HSE predicts that MgCd3Te3S (space group Cm) has a ρ of 5.026 g/cm3, an average nearest-neighbor distance of 2.635 Å, a cell parameter a of 9.002 Å, a b-axis lattice constant of 8.995 Å, a c lattice constant of 7.768 Å and a lattice angle β of the conventional cell of 125.3 degrees. r²SCAN gives ZrNi3B (space group Pm-3m) a lowest zone-centre optic mode frequency (negative when imaginary) of -107.4 cm⁻¹. SevenNet-0+D3(BJ) (machine-learned potential) predicts that Hf2ZrS4Se2 (space group Cm) has a mean atomic volume of 22.3 Å^3/atom. EAM (force field) gives Au3Ag4 (space group Immm) a lowest zone-centre optic mode frequency (negative when imaginary) of 34.82 cm⁻¹. r²SCAN predicts that YSc2AlN4 (space group Cmmm) (+1.2% biaxial strain in the (010) plane) has a cell parameter a of 6.419 Å, a b-axis lattice constant of 8.977 Å, a c lattice constant of 3.221 Å, a ρ of 4.685 g/cm3, an average nearest-neighbor distance of 2.204 Å and a shortest Sc nearest-neighbour distance of 2.248 Å. LDA+SOC gives MgAgCu2 (space group I-4m2) (remark: doubtful: it includes the strain energy of another functional's geometry) a formation energy of -0.04 eV atom⁻¹. GGA-PBEsol gives H4PbNCl3 (space group R3) a lowest zone-centre optic mode frequency (negative when imaginary) of 60.86 cm⁻¹, an average high-frequency dielectric constant of 3.641, a long-wavelength index of refraction (isotropic average) of 1.908 and a Δn (ne − no) of 0.099. r2SCAN0 predicts that Cd3S2Se (space group Cmc21) has a calculated smallest valence-to-conduction band gap at the same k-point of 2.921 eV.